Q: What does GGA-PBEsol give for Ta4Hf2Si3Ge (Amm2)?
A: The aggregate compressional wave velocity V_P is 5.347 km s⁻¹, the v_t (polycrystal) is 3.134 km s⁻¹ and the Debye temperature from elastic constants is 408.7 K.

Q: What does HISS give for a neutral In vacancy (V_{In}) in a sheet of CrInS3 (20-atom supercell) (remark: doubtful)?
A: The E_vac − E_VBM is 7.44 eV.

Q: What does HSE give for Si substituting for Sb (Si_{Sb}) (next to 3 Al and 1 Ga) in AlGa6As5Sb2 (P1) (site fraction 1/6)?
A: The calculated largest gap near E_F is 0.373 eV and the calculated E_LUMO − E_HOMO is 0.000 eV.

Q: What does r²SCAN+SOC give for WSb2S (C2/m) (remark: doubtful: it includes the strain energy of another functional's geometry)?
A: The formation energy from the elements is -0.28 eV atom⁻¹.

Task: estimate the r²SCAN+SOC result for BiMoO4 (Pnc2).
Answer: total magnetic moment per atom 0.16 μ_B/atom

Q: What does HSE give for the (11-20) face of ZnCaGe (P63/mmc) (thickness t = 4.2 Å)?
A: The E_vac − E_VBM is 3.30 eV.

Q: What does HSEsol give for the (1 1 0) face of PdMn2Hf3 (P4/mmm) (thickness t = 4.5 Å)?
A: The total magnetic moment per atom is 0.78 μ_B/atom.

Task: estimate the HSE result for Cu substituting for Mo (Cu_{Mo}) (10-fold site) in Al4Mo (Cm) (site fraction 1/6).
Answer: electronic DOS in a window of about ±0.4 eV centered on the Fermi energy 0.225 states/eV per atom

Task: estimate the HSE result for the (1 0 0) face of RuTa8 (I4/mmm) (thickness t = 9.7 Å).
Answer: electronic DOS in a window of about ±0.2 eV centered on the Fermi energy 0.604 states/eV per atom

Q: What does r²SCAN give for InHgYMg (Imm2)?
A: The volume is 23.6 Å³/atom.

Task: estimate the LDA result for the (11-20) face of AlAgSe2 (R-3m) (thickness t = 5.6 Å).
Answer: E_vac − E_CBM 4.78 eV

Q: What does HSE03 give for Mo3Si4Ge2 (C2) (remark: doubtful: it includes the strain energy of another functional's geometry)?
A: The enthalpy of mixing ΔH_mix from the P6222 end members MoSi2 and MoGe2 is 25.59 meV per atom.

Task: estimate the HSE result for the (0 0 1) face of Lu2Te3 (Fddd) (thickness t = 18.9 Å).
Answer: E_vac − E_CBM 3.87 eV

Q: What does MACE-MPA-0 (machine-learned potential) give for ReCrPbSrO6 (F-43m)?
A: The largest normal-mode wavenumber at the simulation cell's Brillouin-zone center is 723.1 cm^-1.

Task: estimate the r²SCAN+SOC result for the (11-20) face of In2AuNi (P-3m1) (thickness t = 8.3 Å).
Answer: electronic DOS in a window of about ±0.2 eV centered on the Fermi energy 0.426 states/eV per atom

Task: estimate the HSE06+D3 result for a sheet of Sn2TiS6 (P-31m) (1L).
Answer: calculated VBM–CBM gap 1.45 eV